| Formula | Symmetry | Theory | Remark | Result |
|---|---|---|---|---|
| NiAuSn2Bi4 | C2/m | r2SCAN+rVV10 | - | crystallographic density Dx 10.07 g cm⁻³; decomposition energy ΔEd (compound minus competing phases) 40 meV atom⁻¹; atomization energy per atom 3.30 eV per atom; D(EF) 0.35 per eV per atom |
| AgZn3ScSe5 | R3m | r2SCAN+rVV10 | - | calculated energy gap 0.8 eV |
| InVO3 | P-1 | r2SCAN+U | the magnetic order is undecided | net spin moment 0.4 μ_B/atom |
| LiCo4CuSi2 | P4/mmm | r2SCAN | - | modulus of elasticity in shear 119 GPa; modulus of elasticity 288 GPa |